First-principles data

rhombohedral B₂CdGeO₆ [R3̄, no. 148]
functional: DFT-LDA
remark: doubtful: it includes the strain energy of another functional's geometry
ΔHf: -2.25 eV atom⁻¹

NbW4Cr5 [P4/mmm]
functional: DFT-LDA
ΔHf: 0.04 eV atom⁻¹